DFT results

Crystal  Case  Functional  Remark  Stretched H–H distance of the dissociating bond in the transition state [Å]  abs(ν_imag) at the TS, rigid slab [cm^-1]  net Bader charge on the adsorbate in the activated complex [e]  ZPE correction to the forward barrier [eV]
reaction H2* → 2 H* on Si-terminated IrSi(011) (axes b < a < c) precovered with 15.3 Si per nm²  A = 1.57 nm²  rev-vdW-DF2  the layer is metastable  0.90  469  -0.19  0.00